{"compound": "reactant complex of the gas-phase ligand exchange AlH(CH3)2 + Al(N(CH3)2)3 → AlH(N(CH3)2)(CH3) + Al(N(CH3)2)2(CH3)", "system": "singlet", "method": "PBE0-D3(BJ)//ωB97X-D3(BJ)", "remark": "not checked against measurements", "enthalpy relative to the separated reactants at 298 K [kJ mol⁻¹]": -177.8}
{"compound": "wurtzite GaN", "space_group": "P63mc", "system": "N interstitial paired with Fe incorporated on the Ga sublattice (N_i–Fe_Ga), charge +2, spin 2, about C1 symmetry, nucleus: N with 1 N at 1.18 Å, 1 Fe at 1.96 Å and 1 Ga at 2.00 Å, part of the defect, 1.96 Å from the atom with the most spin", "method": "DD-PBE0 on HSE06 geometries", "remark": "may be spin-contaminated", "isotropic ¹⁴N hfcc [MHz]": 3.28, "¹⁴N anisotropic hyperfine constant b (A∥ = a + 2b) [MHz]": -1.83, "¹⁴N nuclear quadrupole coupling constant [MHz]": 4.12, "site spin magnetisation (Voronoi-cell integration) [electrons]": -0.137}
{"compound": "bixbyite In2O3", "space_group": "Ia-3", "system": "Ga on In's site next to Si on In's site, charge +1, C1 symmetry, local vibrational mode: the 3rd highest of 4 found about its light atoms", "method": "r2SCAN meta-GGA", "remark": "its lab check passed, but had no case like this", "ω_harm [cm-1]": 736, "ω_harm (defect ²⁸Si → ³⁰Si) [cm-1]": 725}
{"compound": "amorphous SiO2 with a surface OH density of 4.1 nm⁻²", "system": "band of the antisymmetric Si-O stretch of O bonded to two Si (the higher in wavenumber of 2 such; one mode per cell) at the reacting site after the step O-H* + O-Si(nPr)Cl2* → (O)2Si(nPr)Cl* + HCl (earlier: Si(nPr)Cl3 binds at O-H and loses Cl as HCl), 1.5 nm² cell", "method": "r²SCAN+rVV10", "remark": "one small patch, and a learned potential made the glass; the product may have lower forms", "average length of the stretching bonds [Å]": 1.630, "interatomic force constant along the bond axis, from the Cartesian Hessian [eV/Å²]": 24.9}
{"compound": "amorphous In-Ga-Zn oxide (In:Ga:Zn = 3:2:1)", "system": "O atom (neighbours In at 2.04 Å (which has 6 O), In at 2.07 Å (5 O), In at 2.12 Å (6 O); 2.58 Å from the defect) at an O vacancy (charge 0; the missing O was bonded to 3 In and 1 Ga; nearest metals Ga at 1.6 Å, In at 2.0 Å, In at 2.6 Å, In at 2.6 Å and In at 3.6 Å), 1 eV broadening, energy scale calibrated to ZnO's measured peak", "method": "r²SCAN with a full core hole", "remark": "such values missed their lab check; a learned potential made the glass", "O K-edge absorption onset at a cross section of 0.25 Mb [eV]": 531.15, "centroid energy of the O K-edge absorption spectrum between 528 and 548 eV [eV]": 538.35, "position of the 1st of 2 absorption peaks at the O K edge [eV]": 532.8, "E_peak (O K-edge XAS, 2nd of 2 peaks) [eV]": 538.9}
{"compound": "zinc-blende GaAs", "space_group": "F-43m", "system": "N on As's site next to interstitial H, net spin 1 μB at charge 0 and 0 μB at charge -1, in a metastable form at charge -1", "method": "HSE06 + one-dimensional multiphonon theory", "remark": "from an extrapolated curve; other routes probably dominate; such values missed their lab check badly, and real capture can be far faster", "direct MPE hole capture cross section at 300 K (initial charge -1) [cm²]": 1.1e-24, "direct MPE hole capture cross section at 450 K (initial charge -1) [cm²]": 4.1e-22, "direct multiphonon hole capture coefficient at 300 K for the defect in charge state -1 [cm³/s]": 1.6e-17}
{"compound": "a-In-Si-O (In:Si = 14:1) containing an H_i defect", "system": "152-atom sample no. 2, Fermi level at the conduction band minimum, against ½H2", "method": "r2SCAN meta-GGA", "remark": "a learned potential made the glass; not checked against measurements", "defect formation energy at the lowest-energy site, q = +1 [eV]": -1.64, "minimum E_form over sites (q = -1, non-hydride structures omitted at q = -1) [eV]": 1.22}
{"compound": "ordered Ga0.25Al0.75P", "space_group": "P-43m", "system": "Na in an interstitial position (Na_i), an ordered alloy", "method": "r²SCAN with HSE06 band edges", "remark": "a lower state may be missing", "highest stable charge state [e]": 1, "lowest charge state that is stable [e]": 0.00}
{"compound": "rutile GeO2", "space_group": "P42/mnm", "system": "N on O's site next to N on O's site, charge -1, spin 1/2, about C1 symmetry, nucleus: O with 3 Ge at 1.87 to 1.93 Å, 2.68 Å from the atom with the most spin", "method": "HSE06 hybrid DFT", "¹⁷O principal hyperfine coupling constant (smallest in magnitude) [MHz]": -3.78, "intermediate-magnitude principal value of the ¹⁷O hyperfine tensor [MHz]": -4.03, "¹⁷O A-tensor eigenvalue of largest magnitude [MHz]": -14.2, "core contribution to the ¹⁷O Fermi contact term [MHz]": 2.40}
{"compound": "an O dangling bond (backed by two Al) with added H near the interface of amorphous Al2O3 on monolayer WSe2", "system": "1.3 Å into the amorphous Al2O3 from interface 1", "method": "HSE06+D3(BJ)", "remark": "one site in one model; the defect moves or rebonds away from this site; a lower structure may be missing; not checked against measurements", "binding energy (positive if bound) relative to interstitial H 4.8 Å into the amorphous Al2O3 (Fermi level at the VBM of monolayer WSe2) [eV]": 0.68, "binding energy (positive if bound) relative to interstitial H 4.8 Å into the amorphous Al2O3 (Fermi level at mid-gap of monolayer WSe2) [eV]": 0.68, "binding energy (positive if bound) relative to interstitial H 4.8 Å into the amorphous Al2O3 (Fermi level at the CBM of monolayer WSe2) [eV]": 0.30}
{"compound": "interstitial O atom in the vicinity of the a-Hf0.5Zr0.5O2/a-SiO2 interface", "system": "4.0 Å into the amorphous Hf0.5Zr0.5O2 from interface 1, bonded to 3 Hf + 1 O at charge +2, bonded to 1 Hf + 1 Si at charge -2", "method": "HSE06 hybrid DFT", "remark": "one site in one model; a metastable level; includes a wider rearrangement of the stack; the defect moves or rebonds away from this site; not converged with the cell's size; its depth differs with its charge; this method missed its lab check", "Fermi level above the amorphous Hf0.5Zr0.5O2 VBM at which charge states 0 and -1 have equal formation energy [eV]": 2.02, "CTL (0/-1) depth below the a-Hf0.5Zr0.5O2 CBM [eV]": 3.29, "Fermi level above the amorphous SiO2 VBM at which charge states 0 and -1 have equal formation energy [eV]": 2.78, "CTL (0/-1) depth below the a-SiO2 CBM [eV]": 4.69}
{"compound": "hydroxylated monoclinic HfO2 (-111) facet with 2.3 terminal OH and 2.3 μ-OH groups per nm²", "system": "surface O atom (bonded to H and Hf, and to Si of the adsorbate; 0.2 Å above the adsorbate-free surface's top heavy atom) beside intact adsorbed SiH2, coverage 0.76 per nm²", "method": "r²SCAN+rVV10", "internuclear distance of the oxygen-hydrogen bond [Å]": 0.96, "internuclear distance of the oxygen-hafnium bond [Å]": 2.20, "O–Si(ads) bond length [Å]": 1.81}
{"compound": "ordered In0.25Al0.75P", "space_group": "P-43m", "system": "Na in an interstitial position (Na_i), an ordered alloy, with the pure elements as reservoirs", "method": "r²SCAN with HSE06 band edges", "remark": "a lower state may be missing; not checked against measurements", "defect formation enthalpy with the Fermi energy at midgap [eV]": 0.80, "stable charge state q at midgap EF [e]": 1}
{"compound": "t-phase HfO2 (space group P42/nmc) with 6.25 cation% Sc and 6.25 cation% V", "system": "stress-free, one quasi-random Hf28Sc2V2O64 cell", "method": "r²SCAN+rVV10", "remark": "the tetragonal cell is distorted, and is tetragonal only on average", "crystallographic density [g/cm3]": 9.772}
{"compound": "reaction TiCpCl3* + Si* → TiCpCl2* + SiCl* on Si-terminated C54-TiSi2(111) precovered with 8.8 Si per nm²", "system": "1.82 nm² cell", "method": "harmonic transition-state theory on r²SCAN+rVV10//rev-vdW-DF2", "remark": "the same calculation in rev-vdW-DF2 missed its lab check on clean surfaces' barriers; the saddle has no imaginary mode on a rigid slab; the surface itself rearranges; the search may have missed a lower arrangement of the layer; may be too fast, as any rise to the separated fragments isn't counted", "log10 of the forward rate constant in s⁻¹ at 200 °C, per site at unit coverages": -2.1, "log10 of the forward rate constant in s⁻¹ at 300 °C, per site at unit coverages": 0.2, "log10 of the forward rate constant in s⁻¹ at 400 °C, per site at unit coverages": 1.9}
{"compound": "wurtzite AlN", "system": "Au incorporated on the Al sublattice (AuAl), neutral, 2 unpaired electrons, 1e20 defects/cm³, averaged over directions", "method": "r²SCAN + T-matrix and Boltzmann transport", "remark": "this method missed its lab check; leaves out scattering by the defect's spin or reorientation; rough, as its electronic state depends on the k-points", "loss of lattice thermal conductivity (LTC) at 300 K [%]": 73, "defect-induced thermal resistivity at 300 K [m K/kW]": 7.8}